compound; space group; functional; remark; net magnetic moment μ [μ_B/atom]
Ba4Nb12O19; I4/mmm; DFT-r2SCAN; -; 0.00
CsNaMnAs2O6; P21; r2SCAN+U; -; 0.00
RbSrSb; P4/nmm; r2SCAN+rVV10; -; 0.00
W2MoSn; P4/nmm; DFT-r2SCAN; -; 0.00
monoclinic CuMnO2; -; DFT-r2SCAN; -; 0.00
Zr4N5; C2/m; DFT-r2SCAN; -; 0.00
ScNbFe3Ni; R3m; DFT-r2SCAN; -; 0.00
NiPd2Si3; Pnma; DFT-r2SCAN; -; 0.00
Ba16LaCu7NbTe7O48; Cmmm; r2SCAN+U; the magnetic order is undecided; 0.01
BaCd26S27; Fm-3m; r2SCANh; -; 0.00
LiFe2Pd2; I4/mmm; DFT-r2SCAN; -; 1.33
Tc3CO; P-3m1; DFT-PBEsol; -; 0.00
Mo5OsSi12; C2/m; DFT-r2SCAN; -; 0.00
Na2GeO3; Cmc21; DFT-PBEsol; -; 0.00
Ca3Ni2V(P2O7)3; P-1; r2SCAN+U; the magnetic order is undecided; 0.03
Cs2HfO3; Cmcm; r2SCAN+rVV10; -; 0.00
Zn(NH2)F; Pmm2; r2SCAN+rVV10; -; 0.00
Sc2Te2Se; Imm2; r2SCAN+rVV10; -; 0.00
pseudocubic Si3P4; P-43m; LAK; -; 0.00
B4O3N2; Cmcm; DFT-r2SCAN; -; 0.00
Ta2SiC3; R3m; DFT-r2SCAN; -; 0.00
Pd4AuIn; C2/m; DFT-r2SCAN; -; 0.00
Co15RuAl15B; Cm; DFT-r2SCAN; -; 0.01
Lu2HfSnS6; C2/m; r2SCAN+rVV10; -; 0.00